An N atom (in C6H17N3Si; bonded to 2 C and Si, and to W of the surface; N-C 1.47 to 1.48 Å, N-Si 1.85 Å, N-surface W 2.31 Å) of reacted SiH(NMe2)3 (split into C6H18N3Si (on W) and H (on W)) on adsorbate-free W (110) facet (coverage 0.88 × 10¹⁴ cm⁻²) was studied in r2SCAN ΔSCF on r2SCAN+rVV10 geometries (remark: not checked against measurements; other products may be lower), where its core-level N 1s binding-energy shift (relative to N bonded to 2 C and Si in gaseous SiH(NMe2)3, after adding the adsorbate-free surface's work function) equals 0.27 eV, its initial-state part of the N 1s shift (relative to N bonded to 2 C and Si in gaseous SiH(NMe2)3, after adding the adsorbate-free surface's work function) equals 2.77 eV and its final-state (screening) part of the N 1s shift (relative to N bonded to 2 C and Si in gaseous SiH(NMe2)3, after adding the adsorbate-free surface's work function) equals -2.50 eV.

Within DFT-HSE06, O interstitial near the amorphous Al2O3/amorphous InGaZnO4 interface (0.8 Å into the amorphous InGaZnO4 from interface 1, bonded to 1 O at charge +2, bonded to 1 Al + 1 Ga + 1 Zn at charge -2) (remark: one site in one model; a metastable level; the glass itself may hold the carrier; includes a wider rearrangement of the stack; the defect moves or rebonds away from this site; not converged with the cell's size; this method missed its lab check) is found to have a transition level above valence band of amorphous InGaZnO4 (0/-1) of 2.00 eV, a transition level below conduction band of amorphous InGaZnO4 (0/-1) of 0.62 eV, a transition level above valence band of amorphous Al2O3 (0/-1) of 1.61 eV, a transition level below conduction band of amorphous Al2O3 (0/-1) of 3.83 eV, a transition level above valence band of amorphous InGaZnO4 (-1/-2) of 0.70 eV and a transition level below conduction band of amorphous InGaZnO4 (-1/-2) of 1.92 eV.

Within DFT-r2SCAN, the (Mg_Si + Hf_Si) complex in β-silicon nitride (P63/m) (charge 0, C1 symmetry, local vibrational mode: the 3rd highest of 4, mostly of atoms other than the defect's Mg, in a phonon gap) (remark: its lab check passed, but had no case like this) is found to have an isotope shift of the harmonic wavenumber (²⁶Mg in place of ²⁴Mg at the defect's Mg) of -2.2 cm-1 and an isotope shift of the harmonic wavenumber (¹⁵N in place of ¹⁴N at an N 1.92 Å from the defect's Mg) of -17.4 cm-1.

Within ωB97M-V/SMD//B3LYP-D4, the Si–O bond-breaking step in the wet etching of SiO2 (modeled by the Si(OH)3-OSi(OH)3 cluster) by aqueous HF with acetic acid (3 more waters included explicitly, 1 mol dm⁻³ etchant with its components already associated, proceeds associatively) (remark: this method missed its lab check) is found to have a Gibbs energy of the reactant complex relative to the separated reactants (25 °C) of 8.4 kJ/mol, a Gibbs energy of the first transition state relative to the separated reactants (Si-F forms, 25 °C) of 48.8 kJ/mol, a Gibbs energy of the first intermediate relative to the separated reactants (adduct, 25 °C) of 26.6 kJ/mol, a Gibbs energy of the second transition state relative to the separated reactants (H transfer, 25 °C) of 31.2 kJ/mol, a Gibbs energy of the second intermediate relative to the separated reactants (adduct, 25 °C) of 27.4 kJ/mol and a Gibbs energy of the third transition state relative to the separated reactants (Si-O breaks, 25 °C) of 37.0 kJ/mol.

Within DFT-r2SCAN, the C-H pair (interstitial C and interstitial H) in CuAl2 (I4/mcm) (θ phase structure, 96-site supercell, 1.13 Å apart, sharing 2 host neighbours, C beside 4 Al, H beside 2 Al) is found to have a change in the relaxation volume on pairing of 0.1 Å³, a largest displacement of a host atom of 0.52 Å, a Bader charge of C of -2.01 e, a shortest C-Al distance of 1.98 Å, a Bader charge of H of -0.20 e and a shortest H-Al distance of 1.85 Å.

The reaction O-H* + Ru(EtCp)2 → O-Ru(EtCp)* + EtCpH (Ru(EtCp)2 = bis(ethylcyclopentadienyl)ruthenium) at a full inhibitor layer of trimethoxy(propyl)silane (bound by Si(nPr)(OMe)3 + H* → SiC5H13O2* + CH4O; 2.8 per nm²) on amorphous SiO2 surface bearing 4.1 OH groups per nm² (surface cell area 1.45 nm², p = 10 Pa) was studied in transition-state theory on HSE06-D3(BJ)//r2SCAN+rVV10 (remark: not checked against measurements; from a constrained structure, not a true saddle; one patch of a glass that a learned potential made; the slab has a lower form; with estimated vibrations), where its log10 of the rate constant of the reaction from the adsorbed state in s⁻¹ (250 °C) equals -57.1.

An In atom (bonded to 5 O; to 6 O without the defect; 2.36 Å from the defect) at an O vacancy (charge 0; the missing O was bonded to 2 In and 1 Ga; nearest metals In at 2.4 Å, In at 2.5 Å, Ga at 3.1 Å, Ga at 3.4 Å and In at 3.5 Å) in a-InGaZnO4 (low density, 5.24 g/cc) was studied in DFT-r2SCAN (remark: not checked against measurements; a learned potential made the glass; with the core hole its sign may differ), where its initial-state In 1s binding-energy shift (relative to its element's mean in the defect-free film) equals 0.29 eV and its initial-state In 1s binding-energy shift (relative to the same atom without the defect) equals 0.52 eV.

Within r2SCAN+rVV10, Hf0.5Zr0.5O2 in the monoclinic P21/c structure with 3.12% O-site vacancies, uncompensated (+2% biaxial strain relative to the polar phase's (001) plane, lowest-energy orientation for this phase, one Hf16Zr16O62 SQS cell) (remark: not checked against measurements) is found to have a mean static permittivity (at fixed strain) of 18.7, a static permittivity normal to the film (at fixed strain, with its long axis in the film's plane and its twofold axis in the film's plane) of 21.4, a mean optical permittivity of 5.11, a lowest principal static permittivity (at fixed strain) of 15.6, a middle principal static permittivity (at fixed strain) of 18.9 and a highest principal static permittivity (at fixed strain) of 21.5.

Within harmonic transition-state theory on optB88-vdW//rev-vdW-DF2, the bond scission of adsorbed AlHF that gives AlF* and H* on rhodium (111) (remark: the same calculation in rev-vdW-DF2 missed its lab check on barriers; a bond is so stretched that an adsorbate may be little more than its pieces) is found to have a log10 of the forward rate constant in s⁻¹ (200 °C) of 13.0, a log10 of the forward rate constant in s⁻¹ (300 °C) of 13.1 and a log10 of the forward rate constant in s⁻¹ (400 °C) of 13.1.

the aqueous cleavage of the Ga-O bond of Ga(OH)2(H2O)-OIn(OH)2(H2O) (a cluster model of an oxide of In, Ga, Zn or Sn, such as IGZO or ITO) by oxalic acid (3 added explicit waters, c(etchant) = 1 mol/L, via initial addition of the new group to the metal) was studied in r2SCAN-D4/SMD//B3LYP-D4 (remark: this method missed its lab check; includes the metal's uptake of water; the metal may hold too few waters; forms with a further bridge, which can be much lower, were left out), where its Gibbs energy of the product complex relative to the separated reactants (25 °C) equals -37.2 kJ/mol.

Interstitial Mo in ceria (CeO2) (Fm-3m) was studied in DFT-HSE06 (remark: a lower state may be missing; a charge may not be stable; this method missed its lab check on levels), where its zero phonon line (hole capture at charge +3) equals 1.87 eV, its relaxation energy (hole capture at charge +3) equals 0.62 eV, its mean phonon energy (hole capture at charge +3) equals 56 meV, its lower bound on the Huang Rhys factor (hole capture at charge +3) equals 11.2, its classical barrier to nonradiative capture (hole capture at charge +3) equals 0.62 eV and its emission peak if radiative (hole capture at charge +3) equals 1.25 eV.

Within a collision-limit estimate on PBE0-D3(BJ), the gas-phase reaction Pd(dmp)2 → Pd(dmp) + dmp (dmp: 3-dimethylaminopropyl) (remark: not checked against measurements) is found to have a log10 of an upper bound on the high-pressure rate constant in s⁻¹ (200 °C) of -13.0, a log10 of an upper bound on the high-pressure rate constant in s⁻¹ (300 °C) of -6.7 and a log10 of an upper bound on the high-pressure rate constant in s⁻¹ (400 °C) of -2.3.